{"formula": "Ga5Au2", "sg": "C2/c, #15", "case": "(001) surface, 7.4 Å film", "xc": "r2SCAN", "electron work function [eV]": 4.36}